First-principles data

crystal	symmetry	case	method	remark	substitution energy [eV]
ScZr4	C2/m, #12	Nb-on-Zr substitution, substituted fraction x = 1/24	r2SCAN	-	0.45
In5NAs3Sb	R3m, #160	Si-on-Sb substitution, substituted fraction x = 1/4	r2SCAN	-	0.68
powellite (calcium molybdenum oxide)	-	Sc-on-Ca substitution, substituted fraction x = 1/8	optB86b-vdW	doubtful: it includes the strain energy of another functional's geometry	0.70
ordered Ge0.75Si0.25	P3m1, #156	N-on-Si substitution (site 1 of 4), substituted fraction x = 1/12	PBEsol	-	1.68
Sc2CoAl4Ge2	I4/mmm	In substituting for Ge, 1 in 8	r2SCAN+rVV10	-	1.01
SrAcFeO4	I4mm, #107	Sn-on-Fe substitution, substituted fraction x = 1/5	PBEsol	-	0.16
IrNiSi	F-43m	Zn substituting for Si, 1 in 8	LDA	doubtful: it includes the strain energy of another functional's geometry	3.06
MgLa2GeO6	R-3	Ta substituting for Mg, 1 in 4	MACE-MPA-0 (machine-learned potential)	-	3.20
Hf3Ta2NbC6	P3m1, #156	vanadium-on-Ta substitution (site 1 of 2), substituted fraction x = 1/6	PBEsol	-	0.85
orthorhombic SrCuO2	-	S-on-O substitution (3-fold site), substituted fraction x = 1/16	PBEsol	-	2.31
Ga3Bi	P4mm, #99	Sb-on-Bi substitution, substituted fraction x = 1/8	PBEsol	-	-0.06
HfTiN	P3m1, #156	S-on-N substitution, substituted fraction x = 1/9	r2SCAN+D3(BJ)-ATM	-	1.28